Simulation summary

r2SCAN+rVV10 with HSE06 band edges predicts that a Rb-on-Pr antisite (Rb_Pr) in Rb3Pr3P4S16 in P-1 (site multiplicity 2, Wyckoff letter i, coordinates 0.26, 0.72, 0.26) has a zero phonon line (electron capture at charge -1) of 2.00 eV, a relaxation energy (electron capture at charge -1) of 0.70 eV, a mean phonon energy (electron capture at charge -1) of 39 meV, a lower bound on the Huang Rhys factor (electron capture at charge -1) of 17.6, a classical barrier to nonradiative capture (electron capture at charge -1) of 0.62 eV and an emission peak if radiative (electron capture at charge -1) of 1.31 eV.
r2SCAN with HSE06 band edges predicts that P on Ga's site in GaAlP2 in I-42d has a zero phonon line (electron capture at charge +2) of 1.24 eV, a relaxation energy (electron capture at charge +2) of 0.29 eV, a mean phonon energy (electron capture at charge +2) of 37 meV, a lower bound on the Huang Rhys factor (electron capture at charge +2) of 7.7, a classical barrier to nonradiative capture (electron capture at charge +2) of 0.79 eV and an emission peak if radiative (electron capture at charge +2) of 0.95 eV.
r2SCAN with HSE06 band edges gives interstitial Si (Si_i) in pseudowollastonite (CaSiO3) in C2/c (remark: further charges may be stable) a zero phonon line (hole capture at charge 0) of 4.53 eV, a relaxation energy (hole capture at charge 0) of 1.64 eV, a mean phonon energy (hole capture at charge 0) of 71 meV, a lower bound on the Huang Rhys factor (hole capture at charge 0) of 22.9, a classical barrier to nonradiative capture (hole capture at charge 0) of 1.28 eV and an emission peak if radiative (hole capture at charge 0) of 2.89 eV.
r2SCAN+rVV10 with HSE06 band edges gives an interstitial H atom (H_i) in BaLaAgSe2S in Cmcm a zero phonon line (hole capture at charge -1) of 1.27 eV, a relaxation energy (hole capture at charge -1) of 0.56 eV, a mean phonon energy (hole capture at charge -1) of 43 meV, a lower bound on the Huang Rhys factor (hole capture at charge -1) of 12.8, a classical barrier to nonradiative capture (hole capture at charge -1) of 0.23 eV and an emission peak if radiative (hole capture at charge -1) of 0.71 eV.